{"compound": "CuAgIn2Se4", "space_group": "I-4", "method": "PBE", "shear modulus (Hill average) [GPa]": 17.38, "Young's modulus (Hill average) [GPa]": 46.64, "energy of mixing from CuInSe2 and AgInSe2 in the I-42d structure [meV/atom]": 3.832, "Poisson's ratio (Hill average)": 0.342, "longitudinal speed of sound in a polycrystal [km/s]": 3.628, "transverse speed of sound in a polycrystal [km/s]": 1.780}
{"compound": "Mg3ZnO4", "space_group": "Pmmm", "method": "LAK", "remark": "doubtful: it includes the strain energy of another functional's geometry", "formation energy [eV/atom]": -2.68}
{"compound": "Li3AuH4O4", "space_group": "Cm", "system": "2D slab, 1-layer", "method": "rSCAN", "remark": "doubtful", "electron affinity [eV]": 2.58}
{"compound": "HfTaMoNb2C5", "space_group": "Imm2", "method": "PBEsol", "density of states within about 0.4 eV of the Fermi level [states/eV per atom]": 0.376}
{"compound": "InP", "system": "(10-10) film, about 10 Å thick, with Sb for the outermost P", "method": "PBEsol", "work function [eV]": 4.81}
{"compound": "LiCaN", "space_group": "Pnma", "system": "neutral Ca vacancy (V_Ca), 24-atom cell, chemical potentials of the pure elements", "method": "WC", "remark": "doubtful: it includes the strain energy of another functional's geometry", "formation energy [eV]": 4.39}
{"compound": "TiNbC", "space_group": "P3m1", "system": "(11-20) facet, 7.7 Å slab", "method": "PBEsol", "density of states within about 0.2 eV of the Fermi level [states/eV per atom]": 0.840}
{"compound": "SiC", "space_group": "P3m1", "system": "(11-20) surface, 9.3 Å film", "method": "PBEsol", "remark": "doubtful: it includes the strain energy of another functional's geometry", "surface energy [J/m2]": 2.72, "expt.": "SiC (hexagonal, P63mc): mean surface energy 3 J/m²"}